Calculated properties

crystal  space group  system  theory  remark  result
TiFe3Co2  Cmmm  -  PET-OMat-S (machine-learned potential)  -  G_Hill 65.72 GPa; Young's modulus E in the Hill approximation 173.3 GPa
HgMnSe₂  Cm  -  LDA+U  -  highest spin moment of any atom 4.465 μB
Ga4P3Sb  Amm2  -  GGA-PBEsol  doubtful: so small a gap may close between the k-points  calculated band gap Eg 0.1 eV
B2 CuPd  Pm-3m  +1% biaxial strain in the (001) plane  GGA-PBEsol  doubtful  DOS near EF (about ±0.2 eV) 0.713 states/eV per atom
AuKS₅  Ibam  shear strain of +2.4% between the [010] and [001] directions  GGA-PBE  -  E_strain 0.194 meV/atom; τ 0.094 GPa
rock-salt PbTe  Fm-3m  +1.5% uniaxial strain along [111], other dimensions held  GFN1-xTB (tight binding)  -  E_strain 2.499 meV/atom; axial stress under uniaxial loading (tensile positive) 1.738 GPa
NbO₅Ta  C2/m  P = 4 GPa  GLLB-SC  -  calculated Eg^dir 4.112 eV
Ga3AgSn  R3m  -  SCAN  doubtful: it includes the strain energy of another functional's geometry  formation energy per atom 0.1 eV/atom
WMoN2  P-3m1  +2% biaxial strain in the (0001) plane  GGA-PBE  -  average volume per atom 10 Å³ per atom
Ga₅InP₆  P3m1  -  r²SCAN  -  directionally averaged hole effective mass (harmonic mean) 0.339 m₀
CuAu-ordered GaAlAs2  P-4m2  -1% biaxial strain in the (001) plane  PET-OMat-S (machine-learned potential)  without LO-TO splitting  ω_max(Γ) 363 1/cm
AgCr₄InSe₈  F4̄3m  -1.5% (111) biaxial strain  GGA-PBEsol  -  DOS near EF (about ±0.4 eV) 0.125 states/eV per atom; spin polarization near EF 47.55 %; highest spin moment of any atom 2.769 μB; E_strain 3.824 meV/atom; average in-plane stress (tensile positive) -1.876 GPa